formula; symmetry; case; functional; remark; result; lab value
Ti5WC4Si2; P3m1; Ga_Si defect (next to 6 Ti), 1 of 8 replaced; r²SCAN; -; substitution energy 0.00 eV; -
Ba2LaTi3O9; P2/m; -; r2SCAN+D3(BJ); -; density of states within about 0.4 eV of the Fermi level 0.229 states/eV per atom; -
Zn2Pd3O8(110) surface; C2/m; 10.0 Å thick film; HISS; -; calculated smallest direct gap 2.564 eV; -
Heusler GaCo2Fe; -; Pd_Co defect, 1 of 16 replaced; PBEsol; -; substitution energy 0.18 eV; -
MnFe3Al4; P4/mmm; -; BEEF-vdW; -; "density of states within about 0.4 eV of the Fermi level 0.910 states/eV per atom; spin polarisation near the Fermi level -39.78 %; largest spin moment on one atom 2.445 μB"; -
W2Ir2ZrHf; Imm2; -; PBEsol; -; bulk modulus 252 GPa; -
SrPtNiGa2; P4/nmm; neutral Ni vacancy, 30-atom cell, from the pure elements; r²SCAN; -; defect formation energy 0.48 eV; -
SnGe2Si3N8; R3m; -; N12; -; "calculated widest gap near the Fermi level 2.523 eV; calculated gap between filled and empty levels 2.523 eV"; -
Al4NPAs2; I-42m; -; r²SCAN; -; "density 3.425 g/cm³; mean distance to the nearest neighbour 2.129 Å; lattice constant a 5.297 Å; lattice constant c 10.46 Å; mean distance from Al to its nearest neighbour 1.959 Å"; -
inverse Heusler Mn2CoAl; F-43m; -; PBEsol; doubtful; lattice constant a 5.646 Å; a = 5.839 Å (inverse Heusler, arc-melted)
Al2AgLiSe4; I-42m; Hg_Ag defect, 1 of 5 replaced; AM05; doubtful: it includes the strain energy of another functional's geometry; substitution energy 1.19 eV; -
wolframite-type scandium orthotantalate(110) surface; -; 11.0 Å thick film; vdW-DF-cx; -; calculated smallest direct gap 3.415 eV; -
Hf5In2; C2/m; -; HSE06; -; density of states within about 0.2 eV of the Fermi level 0.671 states/eV per atom; -
SnAg5Sc6(001) surface; Immm; 21.7 Å thick film; vdW-DF2; doubtful: it includes the strain energy of another functional's geometry; surface energy 0.98 J/m²; -
Ru2Co3Cu5; P-6m2; -; OFR2; -; "density of states within about 0.4 eV of the Fermi level 0.761 states/eV per atom; spin polarisation near the Fermi level -11.93 %; largest spin moment on one atom 1.443 μB"; -
Mo2Nb4ZrHfB8; P2/m; -; SevenNet-l3i5 (machine-learned potential); -; volume 12.7 Å³ per atom; -